Calculated properties

amorphous HfO₂ surface bearing 6.7 OH groups per nm², reaction O-H* + Mo(NtBu)2(NMe2)2 → O-Mo(NtBu)2(NMe2)* + HNMe2 (Mo(NtBu)2(NMe2)2 = bis(tert-butylimido)bis(dimethylamido)molybdenum), supercell area 2.39 nm², p_gas = 10 Pa by transition-state theory on optB88-vdW//r2SCAN+rVV10 (remark: r2SCAN+rVV10 missed its lab check on sticking probabilities; one patch of a glass that a learned potential made) -> Arrhenius activation energy for reaction from the adsorbed state (250 °C) 0.15 eV, log10(k/s⁻¹) from the adsorbed state at 250 °C 11.9, log10 of the back-reaction rate constant in s⁻¹ at 250 °C 6.2, log10 of the reaction probability at 250 °C 0.0
Ru (0001), bare, RuO4 adsorbed on a full inhibitor layer of octylphosphonic acid (bound by OctPO3H2 → PC8H18O3* + ½ H2; 5.7 per nm²), less one molecule per cell,, 1.57 nm² periodic slab model by transition-state theory on rev-vdW-DF2//r2SCAN+rVV10 (remark: not checked against measurements; the adsorbed precursor is ionized, so this holds only at about one per cell; the reference layer relaxed to a lower form; with estimated vibrations) -> molecular desorption activation energy from the local Arrhenius slope at 250 °C 1.13 eV, log10 of the molecular desorption rate constant in s⁻¹ at 150 °C 1.9, log10 of the molecular desorption rate constant in s⁻¹ at 250 °C 4.5, log10 of the molecular desorption rate constant in s⁻¹ at 350 °C 6.2